AgAl4 (space group P63/mmc, No. 194) was studied in r2SCAN+rVV10, from the Fermi surface, where its mean plasma frequency equals 7.94 eV. Within r2SCAN, from the Fermi surface, Ta6NbAl (space group Pmm2) is found to have a mean plasma frequency of 2.76 eV. PdV2S6 (space group C2/m, No. 12) was studied in r2SCAN+rVV10, from the Fermi surface, where its mean plasma frequency equals 2.10 eV. La3ThPt3 (space group R-3c, No. 167) was studied in r2SCAN, from the Fermi surface, where its mean plasma frequency equals 2.15 eV. LaIrSi2 (space group Cmcm, No. 63) was studied in r2SCAN, from the Fermi surface, where its mean plasma frequency equals 4.51 eV. Within r2SCAN+rVV10, from the Fermi surface, Ho3Rh2Ge3 (space group Cmcm, No. 63) is found to have a mean plasma frequency of 2.97 eV. Within r2SCAN+rVV10, from the Fermi surface, MgIr3B4 (space group P63/m, No. 176) is found to have a mean plasma frequency of 2.93 eV. TiP-type zirconium monoarsenide (space group P63/mmc, No. 194) was studied in r2SCAN, from the Fermi surface, where its mean plasma frequency equals 2.95 eV. Within r2SCAN, from the Fermi surface, L12 Ni3Cu is found to have a mean plasma frequency of 6.58 eV. Within r2SCAN+rVV10, from the Fermi surface, PrPt6B2 (space group P6/mmm, No. 191) is found to have a mean plasma frequency of 5.50 eV. Within r2SCAN+rVV10, from the Fermi surface, BaMo3S3 (space group P63/m, No. 176) is found to have a mean plasma frequency of 2.67 eV. BaGe6 (space group Cmcm, No. 63) was studied in r2SCAN+rVV10, from the Fermi surface, where its mean plasma frequency equals 4.46 eV.